formula; symmetry; system; method; result
LaPbSbO6(11-20); P312, trigonal; 5.5 Å film; HSE06 hybrid DFT; calculated min. direct gap 3.128 eV
Ag2PdCoF6; P-1; (110) surface, 12.8 Å film; r2SCAN meta-GGA; net magnetic moment μ 0.30 μB per atom